Calculated properties

When monoclinic Pt2PdNiSi4 in Pm (+2% biaxial strain parallel to (001), zero out-of-plane strain) is calculated with PET-OMat-S (machine-learned potential), the energy relative to the unstrained cell is 12.36 meV/atom and the mean in-plane stress, positive in tension is 6.537 GPa.
When monoclinic SiGe5N8 in Pm (ε_biax = +1.6% in the (001) plane) is calculated with r²SCAN, the energy relative to the unstrained cell is 7.012 meV/atom and the mean in-plane stress, positive in tension is 5.947 GPa.
When orthorhombic Si7Ge3Sn4 in Imm2 (ε = +1.5% along [010], all other strain components zero) is calculated with GFN1-xTB (tight binding), the energy relative to the unstrained cell is 1.993 meV/atom and the uniaxial stress, positive in tension is 1.619 GPa.
We ran PET-OMat-S (machine-learned potential) on orthorhombic Pd5CoSi2Ge in Amm2 (-3% uniaxial deformation along [100]) and found that its energy relative to the unstrained cell is 2.822 meV/atom and its uniaxial stress, positive in tension is -1.921 GPa.
We ran PBE+D4 on tsumoite (BiTe) (+4.5% shear deformation between [0001] and [1-100]) and found that its energy relative to the unstrained cell is 8.766 meV/atom and its shear stress is 1.888 GPa.
When ZrCuPb in P63/mmc (+2.4% biaxial strain in the (0001) plane, other dimensions held) is calculated with PET-OMAD-S (machine-learned potential), the energy relative to the unstrained cell is 17.11 meV/atom and the mean in-plane stress, positive in tension is 5.576 GPa.
When GeSi3O8 in Immm (+0.75% biaxial strain in the (001) plane) is calculated with rigid-ion Morse (force field), the energy relative to the unstrained cell is 1.967 meV/atom and the mean in-plane stress, positive in tension is 4.844 GPa.
When WMo2N3 in C2/m (+3% biaxial strain in the (001) plane) is calculated with PET-MAD-S 1.6 (machine-learned potential), the energy relative to the unstrained cell is 26.87 meV/atom and the mean in-plane stress, positive in tension is 13.74 GPa.